| crystal | symmetry | system | method | remark | result |
|---|---|---|---|---|---|
| self-trapped holes (a peroxide at charge +2) in amorphous InGaZnO4 of low density (5.24 g/cm³) | - | on atoms within a few Å of an O site at the top of the valence band, originally bonded to Ga at 1.88 Å, Zn at 1.90 Å, In at 2.06 Å | HSE06 hybrid DFT | a learned potential made the glass; not checked against measurements, and a related check on crystals missed; one site in one model | transition level below conduction band (+2/0) 1.58 eV; transition level above valence band (+2/0) 0.78 eV |
| hydroxylated m-HfO2(-111) with 2.3 terminal and 2.3 bridging OH groups per nm² | - | band of the bend of OH bonded to Hf (3 modes per cell), lateral cell size 1.3 nm² | r2SCAN+rVV10 | not checked against measurements | infrared intensity (per cell, field normal to the surface) 87 km/mol |
| clean (110) surface of tungsten | - | N atom (bonded to O, and to 3 W of the surface) of intact adsorbed NO, adsorbed at an areal density of 0.88/nm² | r2SCAN+rVV10 | at best metastable, as a reacted form is lower | bond length N-O 1.44 Å; shortest bond length N-W (to the surface) 2.02 Å; longest bond length N-W (to the surface) 2.22 Å; height above the adsorbate-free surface's top heavy atom 1.3 Å |
| α-quartz SiO2(0001) with 9.7 geminal silanols per nm² | - | etch step (*O)SiF3 + MeOH(g) → *OH + SiF3(OCH3)(g) (MeOH breaking the last Si-O back bond; once the site has reacted with 1 HF), 1.44 nm² cell | RPBE//r2SCAN+rVV10 | not checked against measurements | adsorption energy before reaction (negative if bound) 0.38 eV; reaction energy (from the separated reactants to the separated products) -0.51 eV; reaction energy (from the separated reactants to the separated products, at the best site found) -0.71 eV; reaction energy (from the separated reactants to the adsorbed products, before desorption) 0.17 eV |
| non-crystalline Ga2O3 | - | O atom (bonded to 3 Ga at 1.83 to 2.05 Å), pristine, quenched model 1 | r2SCAN with semicore states | such values missed their lab check; a learned potential made the glass | quadrupole coupling C_Q of ¹⁷O -5.20 MHz |
| corundum (Al2O3) | - | diffusion of the F_{O}-V_{O} complex, path: the lowest for long-range travel, charge +3 | DFT (PBEsol) | the pair may not be bound; a rival form or path lies close; not checked against measurements | migration volume (positive if pressure raises the barrier) 1.8 Å³; slope of the migration barrier with tensile biaxial strain in the (001) plane -74 meV/%; slope of the migration barrier with tensile strain under uniaxial stress along [100] (minimum over orientations) -58 meV/%; slope of the migration barrier with tensile strain under uniaxial stress along [100] (maximum over orientations) 10 meV/% |
| gaseous Nb(OEt)2 | - | name: diethoxoniobium | B2GP-PLYP-D3(BJ)//ωB97X-D3(BJ) | not checked against measurements | vertical ionization energy 6.64 eV; adiabatic ionization energy 6.43 eV |
| hydroxylated MgO(111), with 13.1 bridging OH per nm² | - | Cl atom (in ClMoO2; bonded to Mo; accepting an H bond from O) of the adsorbed product of the step O-H* + MoO2Cl2 → O-MoO2Cl* + HCl, coverage 1.09 per nm² | r2SCAN on r2SCAN+rVV10 geometries | the product may have lower forms | Bader charge of Cl (ground state) -0.64 e; Bader charge of Cl (with the core hole, counting its charge) 0.06 e; adsorbate's gain of Bader electrons with the core hole (which overstates the charge transfer) 0.25 |
| clean (0001) surface of Ru | - | reaction OMe* → H2C=O* + H* (ligand's decomposition on a metal; following MeOH → OMe* + H), 1.01 nm² slab cell | RPBE//r2SCAN+rVV10 | not checked against measurements | reaction energy 0.15 eV |
| one tin atom incorporated on the cobalt sublattice of CoSi2 at 3.8 Å below the silicon-terminated (111) face | - | - | BEEF-vdW on rescaled rev-vdW-DF2 geometries | the same calculation in rev-vdW-DF2 missed its lab check on pure metals; the thin clean slab is slightly more stable with its upper planes slid; metastable, as a structure with a displaced host atom lies lower | substitution energy (Sn taken from solid α-Sn, Co returned to ferromagnetic solid Co) 3.92 eV |
| the reaction Ni(acac)* → Ni(CH3C(O)CHC(CH2)O)* + H* on Ni/Si-terminated NiSi(111) | - | acac: acetylacetonate | RPBE//rev-vdW-DF2 | this method puts whole depositions too far uphill | reaction energy (each species adsorbed separately) -0.11 eV |
| interstitial Bi in amorphous Ta2N | - | relaxation started from the biggest holes in the network, averaged over sites | RPBE on r2SCAN geometries | not checked against measurements; a learned potential made the glass; the glass settled further at some sites | solution energy (against bulk Bi) 1.16 eV |
| Al3Sc | Pm-3m | off-center S on Sc's site | PBEsol + defect scattering theory | not checked against measurements | residual resistivity in the dilute limit 21.3 μΩ cm per at.% |
| (Mg, La) co-substituted perovskite SrTiO3 (1 Mg on Ti sites and 2 La on Sr sites per 4 formula units) | - | lowest-energy config. found, stress = 0, SG P1, pseudocubic a ≤ b ≤ c | DFT-LDA | not checked against measurements | lattice constant a 3.868 Å; lattice constant b 3.869 Å; lattice constant c 3.869 Å; volume per formula unit 57.90 Å³; mean bond angle at the anions that join octahedra 161.8 degrees; largest deviation of a cell angle from 90° 0.3 degrees |
| amorphous In-Ga-Zn oxide (In:Ga:Zn = 10:1:1) | - | Ga atom (bonded to 4 O; to 5 O without the defect; 2.37 Å from the defect) at an O vacancy holding one H (charge +1; as H on metal; the missing O was bonded to 2 In, 1 Ga and 1 Zn; nearest metals In at 2.1 Å, Zn at 2.2 Å, In at 2.2 Å, Ga at 2.4 Å and In at 3.6 Å) | r2SCAN meta-GGA | such values missed their lab check; a learned potential made the glass | quadrupole coupling C_Q of ⁷¹Ga 18.2 MHz; field-gradient asymmetry η 0.51 |
| amorphous Si3N4 surface with 4.3 NH2 nm⁻² and 4.3 NH nm⁻² | - | reaction CH3O3S* + H* → MeSO3H at a full inhibitor layer of methanesulfonic acid (bound by MeSO3H + NH2* → CH3SO3* + NH3; 3.4 per nm²), lateral cell area: 1.16 nm² | r2SCAN+rVV10 | this method missed its lab check on layers' densities and losses; a lower path may exist; its edge-sharing tetrahedra may be unusually reactive; one patch of a glass that a learned potential made; the slab has a lower form | activation barrier 3.26 eV |
| gas-phase dissociation Ta(NtBu)F3 → Ta(NtBu)F2 + F | - | - | ωB97M-V//ωB97X-D3(BJ) | not checked against measurements | bond dissociation energy at 0 K 6.48 eV |
| gaseous BH2I | - | name: iodoborane | r2SCAN-D4//ωB97X-D3(BJ) | this method's mean absolute error is over its lab check's limit | vertical ionization energy 9.78 eV |
| two-atom system of uncharged V and Br in free space | - | b = 0 trajectory on the lowest electronic state found, as a function of relative translational energy | scalar-relativistic ωB97M-V | not checked against measurements | distance of closest approach (at 1 eV) 1.766 Å; distance of closest approach (at 3 eV) 1.690 Å; distance of closest approach (at 10 eV) 1.526 Å; distance of closest approach (at 30 eV) 1.309 Å; distance of closest approach (at 100 eV) 1.037 Å; distance of closest approach (at 300 eV) 0.796 Å |
| amorphous 5:1:3 indium-gallium-zinc oxide | - | Zn atom (bonded to 4 O; 3.76 Å from the defect) at an O vacancy (charge +2; the missing O was bonded to 3 In and 1 Ga; nearest metals In at 2.3 Å, In at 2.3 Å, Ga at 2.5 Å, In at 2.6 Å and In at 3.4 Å) | HSE06 on r2SCAN geometries | such values missed their lab check; a learned potential made the glass | quadrupole coupling C_Q of ⁶⁷Zn -27.0 MHz |
| wurtzite AlN alloyed with Ga and Gd at 12.5% and 12.5% of the cation sites, respectively | - | cell and ions relaxed to zero stress, single Al36Ga6Gd6N48 SQS cell | r2SCAN+rVV10 | - | longitudinal sound speed along c at open circuit 8.58 km/s |
| W2N | I41/amd | randomly placed O atoms on N sites, 6.2 per 100 lattice sites, or 19% of the N sites | LDA on PBEsol geometries | - | density of states at the Fermi level 0.58 states/(eV atom) |
| gas-phase dissociative ionization e⁻ + SiH3(StBu) → SiH3⁺ + StBu + 2 e⁻ | - | - | PBE0-D3(BJ)//ωB97X-D3(BJ) | not checked against measurements | thermochemical threshold energy at 0 K 11.74 eV |
| gaseous SiF4⁺ | - | doublet, cation of: silicon tetrafluoride | ωB97X-D3(BJ) | - | zero-point energy 0.307 eV; lowest harmonic wavenumber 192 cm-1; highest harmonic wavenumber 1182 cm-1 |